Computed values

amorphous In-Zn oxide (In:Zn = 1:3), H atom (of a hydroxyl; nearest O at 0.977 and 1.91 Å; its O has Zn at 2.00 Å (which has 4 O), Zn at 2.17 Å (4 O), In at 2.33 Å (4 O)) at interstitial H (charge -1; as a hydroxyl; nearest metals Zn at 2.4 Å, Zn at 2.5 Å, Zn at 2.6 Å, Zn at 2.6 Å and Zn at 2.7 Å) | r2SCAN meta-GGA (remark: such values missed their lab check, which had only other elements; a learned potential made the glass; it may ionize in a larger cell; metals trap two of the electrons, and in HSE06 such forms are almost never as stable as charge +1) | quadrupole coupling C_Q of ²H 0.258 MHz | field-gradient asymmetry η 0.02